crystal & space group & system & functional & density of states N(E) averaged over approximately EF ± 0.2 eV [states/eV per atom] \\
\hline
monoclinic TaNbSe3 & P21/m, #11 & pressurized to 6 GPa & r2SCAN+rVV10 & 0.368 \\